Crystal, System, Functional, Remark, Result
wurtzite AlN with Mg on 16.7% of the cation sites and Ta on 8.33% of the cation sites, "(0001) film at 0% biaxial strain, one quasi-random Al36Mg8Ta4N48 cell, single domain", DFT-PBEsol, not checked against measurements, elastic tensor component C11 316 GPa; elastic tensor component C12 130 GPa; elastic tensor component C13 111 GPa; elastic tensor component C33 260 GPa; elastic tensor component C44 95 GPa
"(Zn, Si)-codoped w-AlN with Zn on 8.33% and Si on 8.33% of cation sites", "(0001) film, +3% epitaxial strain, one Al40Zn4Si4N48 SQS supercell, single-domain state", DFT-PBEsol, not checked against measurements, elastic tensor component C11 318 GPa; elastic tensor component C12 95 GPa; elastic tensor component C13 104 GPa; elastic tensor component C33 267 GPa; elastic tensor component C44 114 GPa
polar Pca2₁ HfO2 with anion-site N at 3.12% and charge-compensating O vacancies at 1.56% of the O sites, "+2% biaxially strained single-domain (001) film, Hf32O61N2 cell, axes 1 and 3 along the long axis and the fluorite-referenced polarization, respectively", DFT-PBEsol, not checked against measurements, elastic tensor component C11 286 GPa; elastic tensor component C22 367 GPa; elastic tensor component C33 363 GPa; elastic tensor component C23 114 GPa; elastic tensor component C13 85 GPa; elastic tensor component C12 92 GPa
wurtzite AlN with Ca on 16.7% of the cation sites and Hf on 16.7% of the cation sites, "stress-free, one quasi-random Al32Ca8Hf8N48 cell, single domain", DFT (r2SCAN), not checked against measurements, elastic tensor component C11 272 GPa; elastic tensor component C12 129 GPa; elastic tensor component C13 113 GPa; elastic tensor component C33 224 GPa; elastic tensor component C44 83 GPa
wurtzite ZnO with Mg on 25% of the cation sites, "stress-free, one quasi-random Zn36Mg12O48 cell, single domain", hybrid DFT (HSE06), not checked against measurements, elastic tensor component C11 210 GPa; elastic tensor component C12 116 GPa; elastic tensor component C13 101 GPa; elastic tensor component C33 204 GPa; elastic tensor component C44 46 GPa
Pca2₁ Hf0.5Zr0.5O2 with 6.25% Ce on the cation sites, "Hf15Zr15Ce2O64 SQS (one configuration), (111) film, in-plane strain -1% biaxial, single domain, long axis labelled 1, polarization axis labelled 3 with its sense taken from the fluorite parent", DFT-PBEsol, not checked against measurements, elastic tensor component C11 388 GPa; elastic tensor component C22 389 GPa; elastic tensor component C33 375 GPa; elastic tensor component C23 136 GPa; elastic tensor component C13 128 GPa; elastic tensor component C12 162 GPa
Yb-doped wurtzite GaN with Yb on 4.17% of cation sites, "single-domain, fully relaxed Ga46Yb2N48 supercell, one special quasi-random structure", hybrid DFT (HSE06), not checked against measurements, elastic tensor component C11 348 GPa; elastic tensor component C12 132 GPa; elastic tensor component C13 103 GPa; elastic tensor component C33 370 GPa; elastic tensor component C44 95 GPa
"(Ca, Ti)-codoped w-AlN with Ca on 8.33% and Ti on 8.33% of cation sites", "(0001) film, +2% epitaxial strain, one Al40Ca4Ti4N48 SQS supercell, single-domain state", DFT (LDA), not checked against measurements, elastic tensor component C11 307 GPa; elastic tensor component C12 125 GPa; elastic tensor component C13 120 GPa; elastic tensor component C33 229 GPa; elastic tensor component C44 108 GPa
wurtzite Al0.67Sc0.33N in which Be replaces 6.25% of the cations and 2.08% of the N sites are left vacant for charge compensation, "single-domain, fully relaxed Al29Sc16Be3N47 supercell, one special quasi-random structure", DFT (LDA), not checked against measurements, elastic tensor component C11 286 GPa; elastic tensor component C12 146 GPa; elastic tensor component C13 131 GPa; elastic tensor component C33 180 GPa; elastic tensor component C44 91 GPa
"Al0.75Sc0.25N:P (wurtzite, 4.17% of anion sites substituted)", "single-domain, fully relaxed Al36Sc12P2N46 supercell, one special quasi-random structure", DFT-PBEsol, not checked against measurements, elastic tensor component C11 299 GPa; elastic tensor component C12 142 GPa; elastic tensor component C13 118 GPa; elastic tensor component C33 239 GPa; elastic tensor component C44 91 GPa
wurtzite GaN with Ca on 16.7% of the cation sites and Hf on 16.7% of the cation sites, "(0001) film at +2% biaxial strain, one quasi-random Ga32Ca8Hf8N48 cell, single domain", DFT (LDA), not checked against measurements, elastic tensor component C11 236 GPa; elastic tensor component C12 117 GPa; elastic tensor component C13 108 GPa; elastic tensor component C33 187 GPa; elastic tensor component C44 74 GPa
"vacancy-compensated Ca-doped Pca2₁ ZrO2, Ca on 3.12% of cation sites and vacancies on 1.56% of O sites", "Zr31CaO63 SQS (one configuration), (111) film, in-plane strain +1% biaxial, single domain, long axis labelled 1, polarization axis labelled 3 with its sense taken from the fluorite parent", DFT (r2SCAN), not checked against measurements, elastic tensor component C11 305 GPa; elastic tensor component C22 365 GPa; elastic tensor component C33 368 GPa; elastic tensor component C23 119 GPa; elastic tensor component C13 90 GPa; elastic tensor component C12 116 GPa
Y-doped wurtzite Al0.67Sc0.33N with Y on 16.7% of cation sites, "(0001) film, +2% epitaxial strain, one Al24Sc16Y8N48 SQS supercell, single-domain state", DFT (LDA), not checked against measurements, elastic tensor component C11 250 GPa; elastic tensor component C12 155 GPa; elastic tensor component C13 132 GPa; elastic tensor component C33 132 GPa; elastic tensor component C44 115 GPa
polar orthorhombic (Pca21) ZrO2 with Sr on 3.12% of the cation sites and compensating vacancies on 1.56% of the O sites, "(111) film at +2% biaxial strain, one quasi-random Zr31SrO63 cell, single domain, axis 1 the long one and 3 along the polarization as counted from fluorite", r2SCAN+rVV10, not checked against measurements, elastic tensor component C11 288 GPa; elastic tensor component C22 350 GPa; elastic tensor component C33 354 GPa; elastic tensor component C23 110 GPa; elastic tensor component C13 82 GPa; elastic tensor component C12 107 GPa
La-doped wurtzite GaN with La on 8.33% of cation sites, "(0001) film, +1% epitaxial strain, one Ga44La4N48 SQS supercell, single-domain state", DFT-PBEsol, not checked against measurements, elastic tensor component C11 276 GPa; elastic tensor component C12 111 GPa; elastic tensor component C13 95 GPa; elastic tensor component C33 303 GPa; elastic tensor component C44 78 GPa
Pca2₁ HfO2 with 12.5% Ce on the cation sites, "Hf28Ce4O64 SQS (one configuration), (111) film, in-plane strain +2% biaxial, single domain, long axis labelled 1, polarization axis labelled 3 with its sense taken from the fluorite parent", DFT (LDA), not checked against measurements, elastic tensor component C11 337 GPa; elastic tensor component C22 385 GPa; elastic tensor component C33 379 GPa; elastic tensor component C23 132 GPa; elastic tensor component C13 110 GPa; elastic tensor component C12 134 GPa
"vacancy-compensated Er-doped Pca2₁ ZrO2, Er on 6.25% of cation sites and vacancies on 1.56% of O sites", "Zr30Er2O63 SQS (one configuration), (001) film, in-plane strain -2% biaxial, single domain, long axis labelled 1, polarization axis labelled 3 with its sense taken from the fluorite parent", DFT (LDA), not checked against measurements, elastic tensor component C11 428 GPa; elastic tensor component C22 388 GPa; elastic tensor component C33 410 GPa; elastic tensor component C23 152 GPa; elastic tensor component C13 153 GPa; elastic tensor component C12 211 GPa
"(Ca, Sn)-codoped w-AlN with Ca on 4.17% and Sn on 4.17% of cation sites", "single-domain, fully relaxed Al44Ca2Sn2N48 supercell, one special quasi-random structure", DFT-PBEsol, not checked against measurements, elastic tensor component C11 346 GPa; elastic tensor component C12 131 GPa; elastic tensor component C13 108 GPa; elastic tensor component C33 321 GPa; elastic tensor component C44 101 GPa
"polar orthorhombic (Pca21) ZrO2 with Si on 12.5% of the cation sites, with the dopants filling adjacent cation planes in turn, normal to the polar phase's a axis", "stress-free, Zr28Si4O64 cell, single domain, axis 1 the long one and 3 along the polarization as counted from fluorite", r2SCAN+rVV10, not checked against measurements, elastic tensor component C11 335 GPa; elastic tensor component C22 368 GPa; elastic tensor component C33 373 GPa; elastic tensor component C23 139 GPa; elastic tensor component C13 119 GPa; elastic tensor component C12 146 GPa
"(Mg, Zr)-codoped w-AlN with Mg on 16.7% and Zr on 16.7% of cation sites", "(0001) film, +3% epitaxial strain, one Al32Mg8Zr8N48 SQS supercell, single-domain state", r2SCAN+rVV10, not checked against measurements, elastic tensor component C11 277 GPa; elastic tensor component C12 118 GPa; elastic tensor component C13 120 GPa; elastic tensor component C33 160 GPa; elastic tensor component C44 116 GPa
polar orthorhombic (Pca21) Hf0.5Zr0.5O2 with Be on 3.12% of the cation sites and compensating vacancies on 1.56% of the O sites, "(111) film at 0% biaxial strain, one quasi-random Zr16Hf15BeO63 cell, single domain, axis 1 the long one and 3 along the polarization as counted from fluorite", DFT-PBEsol, not checked against measurements, elastic tensor component C11 350 GPa; elastic tensor component C22 369 GPa; elastic tensor component C33 358 GPa; elastic tensor component C23 120 GPa; elastic tensor component C13 106 GPa; elastic tensor component C12 136 GPa
B-doped wurtzite GaN with B on 4.17% of cation sites, "(0001) film, -2% epitaxial strain, one Ga46B2N48 SQS supercell, single-domain state", r2SCAN+rVV10, not checked against measurements, elastic tensor component C11 411 GPa; elastic tensor component C12 170 GPa; elastic tensor component C13 110 GPa; elastic tensor component C33 457 GPa; elastic tensor component C44 97 GPa
wurtzite GaN with Ca on 12.5% of the cation sites and Sn on 12.5% of the cation sites, "stress-free, one quasi-random Ga36Ca6Sn6N48 cell, single domain", DFT (r2SCAN), not checked against measurements, elastic tensor component C11 277 GPa; elastic tensor component C12 120 GPa; elastic tensor component C13 97 GPa; elastic tensor component C33 278 GPa; elastic tensor component C44 75 GPa
wurtzite GaN with Zn on 2.08% of the cation sites and O on 2.08% of the anion sites, "single-domain, fully relaxed Ga47ZnN47O supercell, one special quasi-random structure", DFT-PBEsol, not checked against measurements, elastic tensor component C11 339 GPa; elastic tensor component C12 127 GPa; elastic tensor component C13 93 GPa; elastic tensor component C33 377 GPa; elastic tensor component C44 90 GPa